First-principles data

compound & space group & method & result \\
\hline
Y4Ag & I4/mmm & r2SCAN & bulk modulus 46 GPa \\
MgRh$_3$B & Amm2 & r2SCAN & absorption of a small sphere in water (400 to 700 nm) 19 μm²/μm³; absorption of a small sphere in water (700 to 1350 nm) 5.1 μm²/μm³ \\
CuCrZrSe$_4$ & Imma & r2SCAN & largest spin moment within a sphere 2.95 μB; best other order less best altermagnet -34 meV per magnetic atom \\
CaAu$_4$InGa$_2$ & R-3m & r2SCAN & electrons per atom (filled shells, Ga 4s) 1.5; band centre from the Fermi level (filled shells, Ga 4s) -6.38 eV; electrons per atom (filled shells, Ga 4p) 2.4; band centre from the Fermi level (filled shells, Ga 4p) -3.67 eV \\